| formula | method | remark | refr. index | optical anisotropy Δn | expt. |
|---|---|---|---|---|---|
| clinopyroxene MgCaSi2O6 | r2SCAN0 | of the electrons alone, at long wavelengths | 1.64 | 0.0308 | refractive index 1.67 (diopside, at 589 nm, anisotropic crystal), size of the birefringence 0.03 (diopside, at 589 nm) |
| cubic SrCl2 | B3LYP | of the electrons alone, at long wavelengths | 1.63 | 0.000 | refractive index 1.65 (at 589 nm) |